First-principles data

Q: What does DFT-PBEsol give for Ca2BiSb2 in C2/m, No. 12?
A: The N(E) within ~0.4 eV of EF is 0.427 states/eV per atom.

Task: estimate the DFT-r2SCAN result for the (100) facet of Ta2Co2Al in P4/mbm, No. 127 (13.6 Å film).
Answer: WF 4.2 eV

Task: estimate the r2SCAN+D3(BJ) result for a neutral tellurium-on-sulfur antisite defect (Te_{S}) (site 2 of 7) in W3VS7Te in P3m1, No. 156 (36-atom cell) (remark: doubtful: the result may have an error that comes from the set-up or the analysis).
Answer: mean outward relaxation of the nearest neighbours around the defect 0.154 angstrom

Task: estimate the vdW-DF3-opt2 result for the (100) facet of HfSnGe2O8 in Cmmm, No. 65 (9.7 Å film).
Answer: IP 8.0 eV

Q: What does DFT (LDA) give for the (100) facet of MnFe2Ni3 in C2/m, No. 12 (7.4 Å film)?
A: The N(E) within ~0.2 eV of EF is 1.233 states/eV per atom, the spin polarisation of the electronic states near the Fermi level is -60.72 % and the largest single-site spin moment (m_max) is 3.150 μ_B.

Task: estimate the DFT-r2SCAN result for an iridium dopant on a tin site (Ir_{Sn}) in Cu3Sn in P63/mmc, No. 194 (1 in 6).
Answer: N(E) within ~0.4 eV of EF 0.334 states/eV per atom

Task: estimate the DFT-PBEsol result for a phosphorus dopant on a carbon site (P_{C}) in Nb3Mo3CN5 in P3m1, No. 156 (1 in 4).
Answer: N(E) within ~0.4 eV of EF 0.440 states/eV per atom

Q: What does DFT-r2SCAN give for a neutral fluorine-site vacancy (V_{F}) in Ba2Fe2OSe2F2 in I4/mmm, No. 139 (36-atom cell)?
A: The N(E) within ~0.4 eV of EF is 0.122 states/eV per atom, the spin polarisation of the electronic states near the Fermi level is -99.24 %, the cell spin magnetic moment is 31 μ_B and the largest single-site spin moment (m_max) is 3.396 μ_B.

Task: estimate the DFT-r2SCAN result for a hafnium dopant on a zirconium site (Hf_{Zr}) in MgZr2 in C2/m, No. 12 (1 in 24).
Answer: cell length a 5.600 angstrom, unit-cell parameter b 3.237 angstrom, lattice parameter c 7.992 angstrom, mean dopant–neighbour distance over the 12 closest atoms 3.188 angstrom and relative change in volume per atom -0.152 %

Q: What does BEEF-vdW give for a (110) film of ScNi (about 9 Å thick, with Pd for the outermost Ni)?
A: The WF is 3.8 eV.

Task: estimate the PET-OMat-S (machine-learned potential) result for Mg2PtPd3 in Cmmm.
Answer: formation enthalpy -0.6 eV atom⁻¹

Task: estimate the N12 result for Sr substituting for Ba (6-fold site) in Ba4RhO6 in I4/mmm (1 in 12).
Answer: N(E) within ~0.4 eV of EF 0.393 states/eV per atom

Q: What does DFT-HSE06 give for the (11-20) facet of WMo2AlN4 in P3m1, No. 156 (4.4 Å film) (remark: doubtful: it includes the strain energy of another functional's geometry)?
A: The surface energy per unit area is 1.3 J/m^2.

Task: estimate the rev-vdW-DF2 result for B20 NiSi in P213, No. 198.
Answer: N(E) within ~0.4 eV of EF 0.356 states/eV per atom

Q: What does DFT-PBEsol give for the (11-20) facet of CaLaPTe in R3m, No. 160 (19.5 Å film)?
A: The IP is 3.9 eV.

Task: estimate the EAM (force field) result for CoPt2Ni in R-3m, No. 166.
Answer: volume 13 Å3/atom

Q: What does DFT-HSE06 give for a phosphorus dopant on a silicon site (P_{Si}) (site 2 of 4) in Ge3Si2 in Imm2, No. 44 (1 in 20) (remark: doubtful: the k-mesh, or the interpolation on it, may be too coarse)?
A: The calculated largest gap near EF is 0.867 eV.
Experiment gives Si0.4Ge0.6 (alloy, amorphous) an optical gap of 1.53 eV (film, hydrogenated (about 10 at.% H), E04 gap (absorption 10^4 cm-1), photothermal deflection spectroscopy).

Task: estimate the HISS result for the (10-11) facet of W7Cr6 in R-3m, No. 166 (8.2 Å film) (remark: doubtful: it includes the strain energy of another functional's geometry).
Answer: surface energy per unit area 3.6 J/m^2

Task: estimate the DFT-HSE06 result for Hf substituting for La in LaTaO4 in Cmc21 (1 in 4).
Answer: calculated largest gap near EF 4.715 eV and calculated HOMO-LUMO gap 0.000 eV

Q: What does r2SCAN+D3(BJ)-ATM give for a zinc dopant on a bismuth site (Zn_{Bi}) (6-fold site) in BiNbO4 in P-1, No. 2 (1 in 4)?
A: The cell spin magnetic moment is 1 μ_B and the largest single-site spin moment (m_max) is 0.199 μ_B.

Q: What does DFT-r2SCAN give for LaPtNi3Pd in Imma, No. 74 (remark: doubtful: the cell and its end members may not have kept one structure)?
A: The mixing enthalpy with respect to Cmmm LaPtPd4 and Cmmm LaPtNi4 is 33.86 meV/atom.

Q: What does DFT-PBEsol give for a bismuth dopant on a niobium site (Bi_{Nb}) in ferroelectric LiNbO3 in R3c, No. 161 (1 in 8)?
A: The substitution energy is 7.0 eV.

Q: What does DFT-PBEsol give for the (001) facet of Nb2VC2 in C2/m, No. 12 (5.5 Å film)?
A: The WF is 3.3 eV.

Task: estimate the DFT-HSE06 result for Ta2Mn3Ge in R-3m.
Answer: N(E) within ~0.4 eV of EF 0.373 states/eV per atom, spin polarisation of the electronic states near the Fermi level 2.43 % and largest single-site spin moment (m_max) 2.789 μ_B